CAM-B3LYP gives C10H14O4Pd (#2) a calculated E_g^dir of 6.962 eV.
N12 gives CrPt7 (I4/mmm) (+3% uniaxial strain along [001], other dimensions held) (remark: doubtful) a net magnetization of 0.3 μB/atom.